Calculated properties

kyawthuite (BiSbO4) by r2SCAN meta-GGA → r2SCAN high-frequency relative permittivity 4.95